Simulation summary

## intermediate in the aqueous oxidation of the Si-Si bond of Si(OH)3-SiH2CH3 (a cluster model of carbon-doped silicon) by HO2⁻, 3 further explicit waters, etchant at 1 mol/L, multistep oxidation; at this point: adduct
ωB97M-V/SMD//B3LYP-D4 results
Si-Si Wiberg bond order (bond to the leaving group): 0.83
intrinsic atomic orbital charge on the central Si: 1.51 e
intrinsic atomic orbital charge on the leaving Si: 0.51 e

## first transition state in the aqueous cleavage of the Si-Si bond of SiH2(NH2)-SiH3 (a cluster model of silicon-rich nitride) by water, 3 further explicit waters, in pure water, associative path; at this point: Si-O forms and 4 H transfers
ωB97M-V/SMD//B3LYP-D4 results
Si-Si Wiberg bond order (bond to the leaving group): 0.99
intrinsic atomic orbital charge on the central Si: 0.74 e
intrinsic atomic orbital charge on the leaving Si: 0.37 e
Si-O Wiberg bond order (forming bond): 0.23

## first intermediate in the aqueous cleavage of the Si-Si bond of Si(OH)3-Si(SiH3)2GeH3 (a cluster model of SiGe) by water, 3 further explicit waters, in pure water, associative path; at this point: adduct
ωB97M-V/SMD//B3LYP-D4 results
Si-Si Wiberg bond order (bond to the leaving group): 0.83
intrinsic atomic orbital charge on the central Si: 1.57 e
intrinsic atomic orbital charge on the leaving Si: -0.25 e

## first transition state in the aqueous oxidation of the Si-Si bond of SiF3-SiH2PH2 (a cluster model of phosphorus-doped silicon) by H2O2, 3 further explicit waters, etchant at 1 mol/L, multistep oxidation; at this point: Si-O forms
ωB97M-V/SMD//B3LYP-D4 results
Si-Si Wiberg bond order (bond to the leaving group): 0.91
intrinsic atomic orbital charge on the central Si: 1.65 e
intrinsic atomic orbital charge on the leaving Si: 0.32 e
Si-O Wiberg bond order (forming bond): 0.24

## the first intermediate in the aqueous cleavage of the Si-Si bond of SiF3-Si(SiH3)(GeH3)2 (a cluster model of SiGe) by F⁻, 3 further explicit waters, etchant at 1 mol/L, associative path; at this point: adduct
ωB97M-V/SMD//B3LYP-D4 results
Si-Si Wiberg bond order (bond to the leaving group): 0.86
intrinsic atomic orbital charge on the central Si: 1.73 e
intrinsic atomic orbital charge on the leaving Si: -0.20 e

## second transition state in the aqueous cleavage of the Si-Si bond of SiF2-Si on an edge of a ten-atom cage cut from silicon and capped with H, as on a (100) face (a cluster model of silicon) by NH2O⁻, 3 further explicit waters, etchant at 1 mol/L, associative path; at this point: Si-O forms
ωB97M-V/SMD//B3LYP-D4 results
Si-Si Wiberg bond order (bond to the leaving group): 0.81
intrinsic atomic orbital charge on the central Si: 1.26 e
intrinsic atomic orbital charge on the leaving Si: -0.07 e
Si-O Wiberg bond order (forming bond): 0.17

## second transition state in the aqueous oxidation of the Si-Si bond of SiF3-SiF3 (a cluster model of silicon) by HO2⁻, 3 further explicit waters, etchant at 1 mol/L, multistep oxidation; at this point: Si-O forms
ωB97M-V/SMD//B3LYP-D4 results
Si-Si Wiberg bond order (bond to the leaving group): 0.80
intrinsic atomic orbital charge on the central Si: 1.60 e
intrinsic atomic orbital charge on the leaving Si: 1.52 e
Si-O Wiberg bond order (forming bond): 0.08

## second transition state in the aqueous cleavage of the Si-Si bond of SiH2(NH2)-SiH3 (a cluster model of silicon-rich nitride) by F⁻, 3 further explicit waters, etchant at 1 mol/L, associative path; at this point: H transfer
ωB97M-V/SMD//B3LYP-D4 results
Si-Si Wiberg bond order (bond to the leaving group): 0.95
intrinsic atomic orbital charge on the central Si: 0.86 e
intrinsic atomic orbital charge on the leaving Si: 0.31 e

## first intermediate in the aqueous cleavage of the Si-Si bond of SiH(SiH₃)₂-SiH₃ (a cluster model of silicon) by HF₂⁻, 6 further explicit waters, etchant at 1 mol/L, associative path; at this point: adduct
ωB97M-V/SMD//B3LYP-D4 results
Si-Si Wiberg bond order (bond to the leaving group): 0.78
intrinsic atomic orbital charge on the central Si: 0.37 e
intrinsic atomic orbital charge on the leaving Si: 0.16 e
Si-F Wiberg bond order (new bond): 0.28

## second transition state in the aqueous cleavage of the Si-Si bond of SiF3-SiF3 (a cluster model of silicon) by HF2⁻, 3 further explicit waters, etchant at 1 mol/L, associative path; at this point: Si-F forms and 2 H transfers
ωB97M-V/SMD//B3LYP-D4 results
Si-Si Wiberg bond order (bond to the leaving group): 0.80
intrinsic atomic orbital charge on the central Si: 1.66 e
intrinsic atomic orbital charge on the leaving Si: 1.53 e
Si-F Wiberg bond order (forming bond): 0.11

## the first transition state in the aqueous oxidation of the Si-Si bond of SiH2(OH)-SiH3 (a cluster model of silicon) by H2SO5, 3 further explicit waters, etchant at 1 mol/L, its parts already together, multistep oxidation; at this point: Si-O forms and H transfer
ωB97M-V/SMD//B3LYP-D4 results
Si-Si Wiberg bond order (bond to the leaving group): 0.96
intrinsic atomic orbital charge on the central Si: 0.85 e
intrinsic atomic orbital charge on the leaving Si: 0.35 e
Si-O Wiberg bond order (forming bond): 0.27

## first transition state in the aqueous oxidation of the Si-Si bond of Si(SiH3)2F-SiH3 (a cluster model of silicon) by H2O2 with F⁻, 3 further explicit waters, etchant at 1 mol/L, its parts already together, multistep oxidation; at this point: Si-O forms and H transfer
ωB97M-V/SMD//B3LYP-D4 results
Si-Si Wiberg bond order (bond to the leaving group): 0.95
intrinsic atomic orbital charge on the central Si: 0.55 e
intrinsic atomic orbital charge on the leaving Si: 0.37 e
Si-O Wiberg bond order (forming bond): 0.27

## the first transition state in the aqueous cleavage of the Si-Si bond of Si(SiH3)(OH)2-SiH3 (a cluster model of silicon) by water, 2 further explicit waters, in pure water, direct path with no adduct; at this point: Si-O forms and Si-Si breaks
ωB97M-V/SMD//B3LYP-D4 results
Si-Si Wiberg bond order (bond to the leaving group): 0.10
intrinsic atomic orbital charge on the central Si: 1.51 e
intrinsic atomic orbital charge on the leaving Si: -0.29 e
Si-O Wiberg bond order (forming bond): 0.59

## the intermediate in the aqueous oxidation of the Si-Si bond of Si(SiH3)(OH)2-SiH3 (a cluster model of silicon) by H2O2, 6 further explicit waters, etchant at 1 mol/L, multistep oxidation; at this point: adduct
ωB97M-V/SMD//B3LYP-D4 results
Si-Si Wiberg bond order (bond to the leaving group): 0.89
intrinsic atomic orbital charge on the central Si: 1.12 e
intrinsic atomic orbital charge on the leaving Si: 0.27 e

## intermediate in the aqueous cleavage of the Si-Si bond of SiF3-Si(SiH3)(GeH3)2 (a cluster model of SiGe) by water, 3 further explicit waters, in pure water, associative path; at this point: adduct
ωB97M-V/SMD//B3LYP-D4 results
Si-Si Wiberg bond order (bond to the leaving group): 0.85
intrinsic atomic orbital charge on the central Si: 1.69 e
intrinsic atomic orbital charge on the leaving Si: -0.19 e
Si-O Wiberg bond order (new bond): 0.66

## the first transition state in the aqueous cleavage of the Si-Si bond of Si(OH)-Si at a corner of a ten-atom cage cut from silicon and capped with H, as on a (111) face (a cluster model of silicon) by F⁻ with NH4⁺, 3 further explicit waters, etchant at 1 mol/L, its parts already together, associative path; at this point: Si-F forms
ωB97M-V/SMD//B3LYP-D4 results
Si-Si Wiberg bond order (bond to the leaving group): 0.84
intrinsic atomic orbital charge on the central Si: 0.68 e
intrinsic atomic orbital charge on the leaving Si: 0.10 e
Si-F Wiberg bond order (forming bond): 0.19